Task: estimate the DFT-LDA result for the (110) facet of cubic ZnPtSc₂ (Fm3̄m) (4.6 Å film).
Answer: electronic density of states near the Fermi level (within about 0.2 eV) 1.137 states/eV per atom

Q: What does rSCAN give for θ-Ga₂Cu?
A: The electronic density of states near the Fermi level (within about 0.2 eV) is 0.230 states/eV per atom and the avg. Fermi velocity vF is 11.90 10⁵ m/s.

Task: estimate the DFT-LDA result for the (100) facet of epsilon-SnCu₃ (Pmmn) (8.4 Å film).
Answer: electronic density of states near the Fermi level (within about 0.2 eV) 0.311 states/eV per atom

Task: estimate the DFT (r2SCAN) result for orthorhombic Cu₂NiCo₂ (Immm).
Answer: electronic density of states near the Fermi level (within about 0.2 eV) 0.726 states/eV per atom, electron spin polarization in an energy window around EF -56.55 % and maximum local spin moment 1.829 μ_B

Task: estimate the PBE+D3(BJ) result for rhombohedral ScCuAsCl (R3m).
Answer: electronic density of states near the Fermi level (within about 0.2 eV) 0.899 states/eV per atom and avg. Fermi velocity vF 2.501 10⁵ m/s

Task: estimate the optB88-vdW result for the (010) facet of orthorhombic NiPdGe₂ (Pmn2₁) (11.2 Å film).
Answer: electronic density of states near the Fermi level (within about 0.2 eV) 0.456 states/eV per atom

Q: What does DFT (PBEsol) give for the (112̄0) facet of hexagonal CuNb (P6₃/mmc) (8.0 Å film)?
A: The electronic density of states near the Fermi level (within about 0.2 eV) is 0.753 states/eV per atom.

Q: What does DFT (PBEsol) give for the (110) facet of B2 AlFe (6.2 Å film)?
A: The electronic density of states near the Fermi level (within about 0.2 eV) is 1.232 states/eV per atom, the electron spin polarization in an energy window around EF is -69.19 % and the maximum local spin moment is 1.706 μ_B.

Q: What does DFT (r2SCAN) give for epsilon-Mn?
A: The electronic density of states near the Fermi level (within about 0.2 eV) is 1.331 states/eV per atom and the avg. Fermi velocity vF is 3.179 10⁵ m/s.

Task: estimate the DFT-LDA result for the (010) facet of monoclinic NiPtGe₂ (P2₁/m) (3.6 Å film).
Answer: electronic density of states near the Fermi level (within about 0.2 eV) 0.524 states/eV per atom

Task: estimate the DFT (r2SCAN) result for the (110) facet of tetragonal GaZn₂Ni₃ (P4/mmm) (3.9 Å film).
Answer: electronic density of states near the Fermi level (within about 0.2 eV) 0.628 states/eV per atom

Q: What does DFT-LDA give for a freestanding sheet of monoclinic ReMoS₄ (Cm) (2 layers)?
A: The electronic density of states near the Fermi level (within about 0.2 eV) is 0.457 states/eV per atom.

Q: What does DFT (PBE) give for ZrNbCN (R3m)?
A: The electronic density of states near the Fermi level (within about 0.2 eV) is 0.327 states/eV per atom and the avg. Fermi velocity vF is 6.767 10⁵ m/s.

Task: estimate the DFT (PBEsol) result for the (101̄0) facet of 4H-Ag (9.9 Å film).
Answer: electronic density of states near the Fermi level (within about 0.2 eV) 0.286 states/eV per atom

Task: estimate the DFT (r2SCAN) result for a (001) film of RhCo (about 8 Å thick ({10-11} on the underlying hexagonal axes)).
Answer: electronic density of states near the Fermi level (within about 0.2 eV) 1.091 states/eV per atom, electron spin polarization in an energy window around EF -47.75 % and maximum local spin moment 2.199 μ_B

Task: estimate the DFT (PBEsol) result for a (111) film of PdAl2 (about 14 Å thick, with Cd for the outermost Al) (remark: doubtful).
Answer: electronic density of states near the Fermi level (within about 0.2 eV) 0.455 states/eV per atom

Q: What does DFT (PBEsol) give for the (0001) facet of trigonal Rh₃Si₂ (P3̄m1) (10.1 Å film)?
A: The electronic density of states near the Fermi level (within about 0.2 eV) is 0.543 states/eV per atom.

Task: estimate the DFT-LDA result for a freestanding sheet of orthorhombic ordered NbS₁.₅Te₀.₅ (Pmn2₁) (4 layers).
Answer: electronic density of states near the Fermi level (within about 0.2 eV) 0.764 states/eV per atom

Task: estimate the DFT (PBEsol) result for the (001) facet of rock-salt BiY (12.5 Å film).
Answer: electronic density of states near the Fermi level (within about 0.2 eV) 0.141 states/eV per atom

Q: What does DFT (r2SCAN) give for the (010) facet of monoclinic Al₃Cu (C2/m) (6.9 Å film) (remark: doubtful)?
A: The electronic density of states near the Fermi level (within about 0.2 eV) is 0.381 states/eV per atom.

Task: estimate the DFT (PBEsol) result for tetragonal InAg₂N₂I (I4̄m2).
Answer: electronic density of states near the Fermi level (within about 0.2 eV) 0.320 states/eV per atom

Task: estimate the DFT-LDA result for hexagonal AlNiZr (P6̄2m).
Answer: electronic density of states near the Fermi level (within about 0.2 eV) 0.528 states/eV per atom

Task: estimate the DFT (PBEsol) result for the (110) surface of YCu (Pm-3m) (9.7 Å film).
Answer: electronic density of states near the Fermi level (within about 0.2 eV) 0.828 states/eV per atom

Q: What does PW91 give for the (100) facet of orthorhombic Si₃C (Pmn2₁) (5.0 Å film)?
A: The electronic density of states near the Fermi level (within about 0.2 eV) is 0.185 states/eV per atom.